1. a-InGaZnO4 (low density, 5.53 g/cc), Ga atom (bonded to 4 O; 2.84 Å from the defect) at an O vacancy (charge 0; the missing O was bonded to 1 In, 1 Ga and 1 Zn; nearest metals Ga at 1.5 Å, Zn at 1.7 Å, In at 2.1 Å, Ga at 2.8 Å and Ga at 3.3 Å): LAK on r2SCAN geometries (remark: such values missed their lab check; a learned potential made the glass) nuclear quadrupole coupling constant C_Q of ⁷¹Ga 15.1 MHz